Calculated properties

compound	space group	system	functional	remark	result
Li2AgCd intermetallic	No. 216	-	PBEsol+D3(BJ)	-	C44 36.11 GPa
chromium vanadium oxide CrV3O6	No. 160	on the lattice of TiV3O6	DFT (PBE)	doubtful	density of states within about 0.2 eV of the Fermi energy 0.438 states/eV per atom